Compound & System & Theory & Remark & Result \\
\hline
gas-phase reaction Hf(N(CH3)2)3Cp + Si(OH)(NH2)3 → Hf(OSi(NH2)3)(N(CH3)2)2Cp + HN(CH3)2 & second reactant: a molecular model of a silanol on nitride; surface modeled: silicon nitride & r2SCAN-D4//ωB97X-D3(BJ) & not checked against measurements & ΔH of reaction at 298 K -92.6 kJ/mol \\
gas-phase reaction Mg(NEt2)2 + NH3 → Mg(NH2)(NEt2) + HNEt2 & - & ωB97M-V//PBE0-D3(BJ) & not checked against measurements & enthalpy change of the reaction at 298 K 3.1 kJ/mol; Gibbs free energy change of the reaction at 298 K and 1 bar -8 kJ/mol; Gibbs free energy change of the reaction at 500 K and 1 bar -18 kJ/mol; Gibbs free energy change of the reaction at 700 K and 1 bar -28 kJ/mol \\
the gas-phase reaction Ir(C5Me5)(CO)2 + NH3 → Ir(NH2)(CO)2 + C5Me5H & - & ωB97M-V//PBE0-D3(BJ) & not checked against measurements & enthalpy change of the reaction at 298 K 174.5 kJ/mol; Gibbs free energy change of the reaction at 298 K and 1 bar 164 kJ/mol; Gibbs free energy change of the reaction at 500 K and 1 bar 155 kJ/mol; Gibbs free energy change of the reaction at 700 K and 1 bar 147 kJ/mol \\
the gas-phase oxidative addition Ru(CO)3 + Si2H6 → Ru(SiH3)2(CO)3 & - & ωB97M-V//ωB97X-D3(BJ) & this method missed its lab check on transition metals' reaction enthalpies & ΔH of reaction at 298 K -211.9 kJ/mol; Gibbs free energy of reaction at 100 °C and 1 bar -150.4 kJ/mol; Gibbs free energy of reaction at 200 °C and 1 bar -133.3 kJ/mol; Gibbs free energy of reaction at 300 °C and 1 bar -116.2 kJ/mol; Gibbs free energy of reaction at 400 °C and 1 bar -99.3 kJ/mol \\
the gas-phase reaction RuCl3 → RuCl2 + Cl & - & PBE0-D3(BJ) & not checked against measurements; spin-orbit coupling is treated only roughly & molar reaction enthalpy at 298 K 242.4 kJ/mol; entropy change of the reaction at 298 K and 1 bar 103 J/(mol K) \\
the gas-phase ligand exchange IrCl(CO)3 + Zn(C2H5)2 → Ir(C2H5)(CO)3 + Zn(C2H5)Cl & - & r2SCAN-D4//ωB97X-D3(BJ) & not checked against measurements & ΔH of reaction at 298 K -51.5 kJ/mol \\
gas-phase reaction Ni(dmamp)2 + HF → NiF(dmamp) + Hdmamp & dmamp: 1-dimethylamino-2-methyl-2-propoxo & ωB97M-V//PBE0-D3(BJ) & not checked against measurements; a ground state's spin is unsure & enthalpy change of the reaction at 298 K 52.9 kJ/mol; Gibbs free energy change of the reaction at 298 K and 1 bar 21 kJ/mol; Gibbs free energy change of the reaction at 500 K and 1 bar 1 kJ/mol; Gibbs free energy change of the reaction at 700 K and 1 bar -19 kJ/mol \\
reaction of InF₃ with N₂H₄ to form In(NH₂NH)F₂ and HF in the gas phase & - & r2SCAN-D4//ωB97X-D3(BJ) & - & ΔH of reaction at 298 K 34.2 kJ/mol \\
reaction of Rh(CH₂CHCH₂)₃ with CH₃OH to form Rh(CH₂CHCH₂)₂(CH₃O) and CH₃CHCH₂ in the gas phase & - & ωB97M-V//ωB97X-D3(BJ) & this method missed its lab check on transition metals' reaction enthalpies & ΔH of reaction at 298 K 63.7 kJ/mol; Gibbs free energy of reaction at 100 °C and 1 bar 53.3 kJ/mol; Gibbs free energy of reaction at 200 °C and 1 bar 50.9 kJ/mol; Gibbs free energy of reaction at 300 °C and 1 bar 48.6 kJ/mol; Gibbs free energy of reaction at 400 °C and 1 bar 46.5 kJ/mol \\
gas-phase reaction Al(N(CH3)2)2(MeCp) → AlH(N(CH3)2)2 + cyclo[C(CH2)CHCHCHCH] & - & CCSD(T)//PBE0-D3(BJ) & not checked against measurements & molar reaction enthalpy at 298 K 157.4 kJ/mol \\
the gas-phase protolysis Pt(CH3)2(CO)2 + HCl → Pt(CH3)Cl(CO)2 + CH4 & - & PBE0-D3(BJ)//ωB97X-D3(BJ) & the same calculation in ωB97M-V missed its lab check on transition metals' reaction enthalpies & ΔH of reaction at 298 K -101.1 kJ/mol \\
the gas-phase reaction V(NtBu)(NMe2)3 → V(NtBu)H(NMe2)2 + MeN=CH2 & - & ωB97M-V//PBE0-D3(BJ) & not checked against measurements & enthalpy change of the reaction at 298 K 166.2 kJ/mol; Gibbs free energy change of the reaction at 298 K and 1 bar 111 kJ/mol; Gibbs free energy change of the reaction at 500 K and 1 bar 71 kJ/mol; Gibbs free energy change of the reaction at 700 K and 1 bar 33 kJ/mol \\
gas-phase reaction Bi(OMe)3 + H2O → Bi(OH)(OMe)2 + MeOH & - & CCSD(T)//PBE0-D3(BJ) & not checked against measurements & enthalpy change of the reaction at 298 K 5.7 kJ/mol \\
gas-phase reaction AsI3 + NH3 → AsI2(NH2) + HI & - & ωB97M-V//PBE0-D3(BJ) & not checked against measurements & enthalpy change of the reaction at 298 K 56.8 kJ/mol; Gibbs free energy change of the reaction at 298 K and 1 bar 53 kJ/mol; Gibbs free energy change of the reaction at 500 K and 1 bar 49 kJ/mol; Gibbs free energy change of the reaction at 700 K and 1 bar 43 kJ/mol \\
gas-phase reaction HfCl3(NiPr2) → HfHCl3 + iPrN=CMe2 & - & ωB97M(2)//PBE0-D3(BJ) & not checked against measurements & enthalpy change of the reaction at 298 K 222.2 kJ/mol \\
the gas-phase reaction TaCl4(NEt2) → TaCl4(NHEt) + C2H4 & - & ωB97M-V//PBE0-D3(BJ) & not checked against measurements & enthalpy change of the reaction at 298 K 81.3 kJ/mol; Gibbs free energy change of the reaction at 298 K and 1 bar 30 kJ/mol; Gibbs free energy change of the reaction at 500 K and 1 bar -6 kJ/mol; Gibbs free energy change of the reaction at 700 K and 1 bar -42 kJ/mol \\